HoNiAl (space group P6̄2m, #189) | DFT (r2SCAN) | intraband plasma frequency Ωp 4.1 eV | rms electron speed at EF 0.38 ×10⁶ m/s | total DOS at the Fermi level (both spins) 0.79 per eV per atom | electron–phonon coupling constant λ 0.57 | electron–phonon transport coupling constant λtr 0.61 | energy below which phonons contribute 50% of the transport coupling constant λtr 12 meV